We ran DFT-PBEsol on the band of the antisymmetric deformation of SiH3 bonded to Si (mixed with the antisymmetric deformation of SiH3 bonded to Ge; 2 modes per cell) at the reacting site after the step Si2H6(g) → SiH3* + SiH3* (at the two atoms of one dimer (bare Si and bare Ge)) on otherwise H-terminated Si(001)-2×1 (A_cell = 2.4 nm²) (remark: not checked against measurements; the product may have lower forms) and found that its out-of-plane IR intensity per cell is 1.1 km/mol. We ran rev-vdW-DF2 on the band of the bend of OH bonded to Si (mixed with the motion of the slab's own bonds; Si-O stretch of OH bonded to Si; the 3rd highest in wavenumber of 4 such; one mode per cell) at the reacting site before the step O-H* + SiMe3(NMe2) → O-SiMe2(NMe2)* + CH4 on a-SiO2 with 4.1 surface OH sites per nm² (A_cell = 1.5 nm²) (remark: not checked against measurements; one small patch, and a learned potential made the glass; less sure, as it couples to atoms that were held) and found that its out-of-plane IR intensity per cell is 62 km/mol.